DFT results

crystal & case & theory & remark & log10 of the rate constant in s⁻¹ (200 °C) & log10 of the rate constant in s⁻¹ (300 °C) & log10 of the rate constant in s⁻¹ (400 °C) \\
\hline
outward migration of oxygen at Ru(10-11) & 4.5 oxygen adatoms per square nanometer (3 per cell), all left on the surface but the most weakly bound, which reaches its best buried site no deeper than 2.15 Å from its best site 2.15 to 4.3 Å down & RPBE + harmonic transition-state theory on rescaled rev-vdW-DF2 geometries and vibrations & not checked against measurements & -2.0 & 0.6 & 2.5 \\
H diffusion away from the bulk at the Sc-terminated ScSi(010) surface & axes c < a < b, the most weakly bound atom of an adsorbed layer of 10.3 H atoms/nm² (6 per cell), with the others left on the surface, from its most stable site up to 2.15 Å deep to that on the surface, no tunneling & RPBE + harmonic transition-state theory on rescaled rev-vdW-DF2 geometries and vibrations & not checked against measurements & 8.8 & 9.6 & 10.1 \\